Crystal & Space group & Case & Method & Result \\
\hline
CsCa(CO3)F & P-62m & at 300 K & r²SCAN & lattice thermal conductivity (c) 2.6 W/(m K) \\
Ag1 Cu1 F6 Mg1 & P-31c, #163 & temp. 300 K & r²SCAN & lattice thermal conductivity (a) 2.9 W/(m K); lattice thermal conductivity (b) 2.9 W/(m K); lattice thermal conductivity (c) 1.6 W/(m K) \\
RhCuF$_6$ & R-3, #148 & for T = 300 K & r²SCAN & lattice thermal conductivity 11 W/(m K); isotopically pure lattice thermal conductivity 11 W/(m K); lattice thermal conductivity in 100 nm grains 7.7 W/(m K); lattice thermal diffusivity 3.6 mm²/s; isochoric heat capacity 2.97 MJ/(m³ K); heat capacity weighted anharmonic linewidth percent of frequency 2.4 \\
TiGeO4 & P21/c & at 300 K & r²SCAN & lattice thermal conductivity (a) 5.5 W/(m K); lattice thermal conductivity (b) 5.6 W/(m K); lattice thermal conductivity (c) 6.6 W/(m K) \\
ekanite (ThCa$_2$Si$_8$O$_{20}$) & - & for T = 300 K & r²SCAN & lattice thermal conductivity (a) 1.7 W/(m K); lattice thermal conductivity (b) 1.7 W/(m K); lattice thermal conductivity (c) 1.6 W/(m K) \\
VCaP$_4$O$_{12}$ & C2/c, #15 & for T = 300 K & r2SCAN+U & lattice thermal conductivity (a) 1.6 W/(m K); lattice thermal conductivity (b) 2.3 W/(m K); lattice thermal conductivity (c) 1.8 W/(m K) \\
BaKPO$_4$ & Pnma, #62 & for T = 300 K & r²SCAN & lattice thermal conductivity 1.3 W/(m K); isotopically pure lattice thermal conductivity 1.3 W/(m K); heat capacity weighted anharmonic linewidth percent of frequency 2.9 \\
KReO4 & I41/a & at 300 K & r²SCAN & lattice thermal conductivity (c) 1.1 W/(m K) \\